DFT results

| Compound | Space group | Method | Elastic constant C<sub>33</sub> [GPa] | Elastic constant C<sub>44</sub> [GPa] | Drude ħω_p (rms average over x, y and z) [eV] | Drude plasma frequency for light polarized in the basal plane [eV] | Drude plasma energy ħω_p along the c axis [eV] | Product of resistivity and electron mean free path, averaged over directions [10⁻¹⁶ Ω m²] |
|---|---|---|---|---|---|---|---|---|
| Zn<sub>3</sub>ZrSc<sub>2</sub> | P4/mmm | PBEsol | 123.2 | 76.16 | 3.127 | 3.292 | 2.768 | 15.74 |